## C2NbZr2 (space group C2/m), (101) surface
DFT (r2SCAN) results
work function: 3.43 eV

## CuInTe2 (space group I-42d)
DFT (r2SCAN) results
electronic permittivity by r2SCAN: 11.99
experiment: electronic permittivity 9.2 (298 K)

## Cl5FeTl3 (space group I4/mcm)
DFT (r2SCAN) results
net moment: 0.00 μB per atom

## Ag5BaLa4 (space group P4/mmm)
DFT (r2SCAN) results
density: 7.09 g/cm³
energy above competing phases: 20 meV/atom
cohesive energy: 3.46 eV/atom
states at Fermi level: 0.80 per eV per atom

## P3SY4 (space group R-3m)
r²SCAN+rVV10 results
contrast of the reflectance between polarisations at 1550 nm: 1 points

## AlB8Nb3 (space group P6/mmm)
DFT (r2SCAN) results
bulk modulus: 255 GPa

## F2OV (space group Cc)
Boltzmann equation in the hybrid HSE06 results
share of the lattice thermal conductivity that is tunnelling between modes at 300 K by the Boltzmann equation in HSE06: 6.47 %
mean width of the phonons, as a share of their frequency, at 300 K by the Boltzmann equation in HSE06: 2.22 %

## KNaS (space group Pnma)
r²SCAN+rVV10 results
volume: 24.5 Å³ per atom

## Al4GeO8 (space group C2/m), temperature: 300
hybrid DFT (HSE06) results
lattice thermal conductivity in HSE06 at 300 K in the best direction: 40.71 W/(m K)
mean lattice thermal conductivity with one isotope of each element at 300 K by the Boltzmann equation in HSE06: 26.86 W/(m K)
share of the heat-carrying phonons' scattering that is by four-phonon collisions at 300 K by the Boltzmann equation in HSE06: 2.7 %
free path beyond which half of the heat is carried at 300 K by the Boltzmann equation in HSE06: 50.3 nm
lattice thermal conductivity along a at 300 K by the Boltzmann equation in HSE06: 16.07 W/(m K)
lattice thermal conductivity along b at 300 K by the Boltzmann equation in HSE06: 40.71 W/(m K)

## Mg3SSe2 (space group Cc)
hybrid DFT (HSE06) results
net moment: 0.00 μB per atom

## CaS4Y2 (space group Pnma)
r²SCAN+rVV10 results
volume: 23.5 Å³ per atom

## NaO12Ru2V3 (space group P-1)
r²SCAN+U results
shear modulus: 29 GPa
Young's modulus: 77 GPa

## BiMg3Pd4 (space group Im-3m)
r²SCAN, for the best-conducting or the mean polarisation results
remark: above a zero of ε1 at 7.15 eV that is too damped to count
energy of the lowest plasmon for the best-conducting or the mean polarisation: 11.64 eV

## Fe8TaZr3 (space group R3m)
DFT (r2SCAN) results
energy of formation: -0.15 eV per atom

## AsK2S3 (space group C2/m)
r²SCAN+rVV10 results
volume: 29.9 Å³ per atom

## CdTi (space group P4/nmm), (001) surface
DFT-PBEsol results
surface energy: 1.04 J/m²